Calculations on the band of the O-H stretch of weakly hydrogen-bonded OH bonded to Si (the higher in wavenumber of 2 such; one mode per cell) at the reacting site before the step O-HfBr3* + NH3 → O-HfBr2(NH2)* + HBr (earlier: HfBr4 binds at O-H and loses Br as HBr) on hydroxylated α-cristobalite SiO2(101) (single silanols, 4.9 OH/nm²) (1.6 nm² per periodic cell) with r²SCAN+rVV10 (remark: such values missed their lab check in r2SCAN+rVV10; rough for a hydrogen-bonded group) yield an anharmonic wavenumber ν̃_anh (Morse approximation) of 3586 cm^-1.

Calculations on the band of the O-H stretch of weakly hydrogen-bonded OH bonded to Si (one mode per cell) at the reacting site after the step O-H* + HfCl4 → O-HfCl3* + HCl on OH-terminated Si(111) (one OH per surface Si atom) (1.2 nm² per periodic cell) with r²SCAN+rVV10 (remark: an idealized termination; the product may have lower forms; rough for a hydrogen-bonded group) yield an anharmonic wavenumber ν̃_anh (Morse approximation) of 3385 cm^-1.

Calculations on the band of the S-H stretch of weakly hydrogen-bonded SH bonded to Ge (2 modes per cell) at the reacting site before the step S-H* + MoO2Cl2 → S-MoO2Cl* + HCl on Ge(100)-(2×1):H,SH (one of each per dimer, SH at the same end of every dimer in a row) (1.3 nm² per periodic cell) with r²SCAN+rVV10 (remark: rough for a hydrogen-bonded group) yield an anharmonic wavenumber ν̃_anh (Morse approximation) of 2484 cm^-1.

With r²SCAN+rVV10, we obtain for the band of the symmetric N-H stretch of hydrogen-bonded NH2 bonded to Si (one mode per cell) at the reacting site after the step N-H* + SiMe3(NMe2) → N-SiMe3* + HNMe2 on β-Si3N4(10-10) with 4.5 NH2 and 4.5 NH per nm² (1.3 nm² cell) (remark: such values missed their lab check in r2SCAN+rVV10; the product may have lower forms; rough for a hydrogen-bonded group) an anharmonic wavenumber ν̃_anh (Morse approximation) of 3264 cm^-1.

Calculations on the band of the antisymmetric N-H stretch of weakly hydrogen-bonded NH2 bonded to two Hf (2 modes per cell) at the reacting site after the step N-H* + HfCl4 → N-HfCl3* + HCl on amine-functionalized monoclinic HfO2(001) (3.8 bridging NH2 per nm², 3.8 bridging OH per nm²) (1.1 nm² per periodic cell) with r²SCAN+rVV10 (remark: such values missed their lab check in r2SCAN+rVV10; the product may have lower forms; rough for a hydrogen-bonded group) yield an anharmonic wavenumber ν̃_anh (Morse approximation) of 3367 cm^-1.